Simulation summary

[DFT-r2SCAN] MgAg2SiTe4 [I-42m], (100) slab, 15.7 Å thick: electron affinity = 5.01 eV
[DFT-PBEsol] ZrRuIrAl [F-43m], (110) slab, 4.4 Å thick: surface energy γ = 2.19 J m⁻²
[DFT-r2SCAN] L10 VIr [P4/mmm], Ru incorporated on the vanadium sublattice, on 1 of 16 sublattice sites: mean density of states in a window of roughly ±0.4 eV centred on EF = 0.928 states/eV per atom
[DFT-HSE06] orthorhombic MnCoGe, (001) slab, 14.0 Å thick (remark: doubtful: it includes the strain energy of another functional's geometry): surface energy γ = 1.47 J m⁻²
[r2SCAN+SOC] Nb6VPt [I4/mmm]: mean density of states in a window of roughly ±0.2 eV centred on EF = 0.815 states/eV per atom
[MACE-MPA-0 (machine-learned potential)] RbIn5S8 [C2/m], Se incorporated on the S sublattice (site 4 of 4), on 1 of 16 sublattice sites: substitutional energy = 0.07 eV
[DFT-r2SCAN] V10Ge7 [P-31m]: length of lattice vector a = 7.358 Å, unit-cell parameter c = 5.013 Å
[rev-vdW-DF2] PdSeICl [P-1], two-dimensional (2D) nanosheet, 1L nanosheet: E_form = -0.39 eV atom⁻¹